{"formula": "amorphous In2O3", "case": "In atom (neighbours O at 2.06, 2.10, 2.16, 2.16 and 2.31 Å; nearest metal In at 3.13 Å; 2.87 Å from the defect) at interstitial H (charge +1; as a hydroxyl; nearest metals In at 2.6 Å, In at 2.7 Å, In at 2.8 Å, In at 2.9 Å and In at 2.9 Å)", "xc": "HSE06 on r2SCAN geometries", "remark": "such values missed their lab check, which had only other elements; a learned potential made the glass", "¹¹⁵In quadrupolar coupling constant C_Q [MHz]": -329, "electric field gradient asymmetry parameter": 0.52}
{"formula": "β-Ga2O3", "case": "Mg_Ga-V_Ga pair, Ga sites with 4 O ligands, mean bond length 1.84 Å, and 6 O ligands, mean bond length 2.00 Å, net spin moment 2 μB when the charge is -2 and 1 μB when it is -3, metastable geometry at charge -2", "xc": "DD-r2SCAN", "remark": "the pair isn't bound at some charges; an unsure charge correction; its two charges lie on unlike sites; such barriers missed their lab check, and real ones can be far lower", "electron capture barrier from Marcus theory (initial charge state -2) [eV]": 0.37}
{"formula": "ordered AlSb0.5As0.5", "sg": "P-4m2, No. 115", "case": "vanadium dopant on an Al site, chemically ordered alloy", "xc": "DD-RSH-CAM", "remark": "this method missed its lab check on levels", "PL FWHM (300 K, hole capture, initial charge -1) [eV]": 0.27}
{"formula": "germanium monovacancy near the interface of GeO2 with the (001) face of germanium", "case": "d = 3.5 Å into Ge from interface 1, 4 bonded Ge neighbours", "xc": "TASK", "remark": "one site in one model; one charge is only metastable; a nearby site is lower; a lower state of another sort isn't counted; not converged with the cell's size; the same calculation in HSE06 missed its lab check", "thermodynamic transition level ε(+1/0) relative to the Ge valence band maximum [eV]": -0.45, "thermodynamic transition level ε(0/-1) relative to the Ge valence band maximum [eV]": -0.29}
{"formula": "amorphous ternary oxide containing gallium and zinc in a mole ratio of 1 to 5", "case": "H atom (neighbours Zn at 1.58 Å (which has 2 O), Ga at 1.85 Å (4 O); nearest O at 2.48 and 2.56 Å) at an O vacancy with one H 2.4 Å away (charge 0; as H on metal; the missing O was bonded to 1 Ga and 3 Zn; the metals nearest to the vacant site are Ga at 1.7 Å, Zn at 2.1 Å, Zn at 2.1 Å, Zn at 2.5 Å and Ga at 3.2 Å)", "xc": "DFT (r2SCAN)", "remark": "a learned potential made the glass; this form is never the stable one in HSE06", "s-orbital spin population in the atom's PAW sphere [electrons]": 0.011}
{"formula": "the aqueous cleavage of the Si-O bond of Si(OH)3-OSi(OSiH3)3 (a cluster model of SiO2) by OH⁻", "case": "3 further explicit waters, etchant at 1 mol/L, associative path", "xc": "r2SCAN-D4/SMD//B3LYP-D4", "remark": "this method missed its lab check", "largest free energy barrier at 25 °C measured from the reactants or any preceding minimum [kJ/mol]": 51.9, "log10(k_Eyring/s⁻¹) per bond at 25 °C with 1 mol/L etchant": 3.7}
{"formula": "the aqueous cleavage of the Ge-Ge bond of Ge(OH)3-GeH3 (a cluster model of germanium) by OH⁻ with N(CH3)4⁺", "case": "3 further explicit waters, etchant at 1 mol/L, its parts already together, associative path", "xc": "PBE0-D3(BJ)/SMD//B3LYP-D4", "remark": "this method missed its lab check; the change with temperature is unreliable; ωB97M-V's barriers for Ge and SiGe are far above those from measured etch rates", "decadic logarithm of the Eyring–Polanyi rate per bond in s⁻¹ at 80 °C with the pre-formed etchant complex at 1 mol dm⁻³": 1.4}
{"formula": "wurtzite AlN", "sg": "P63mc", "case": "Ag on Al's site, charge 0, spin 1, about C1 symmetry, nucleus: Ag with 4 N at 2.12 to 2.17 Å, part of the defect, 2.17 Å from the atom with the most spin", "xc": "DD-PBE0 on HSE06 geometries", "remark": "transition-metal guests' couplings missed their lab check; the orbital term is left out, and may be large", "¹⁰⁷Ag dipolar hyperfine coupling T (A_∥ = a_iso + 2T) [MHz]": 6.63}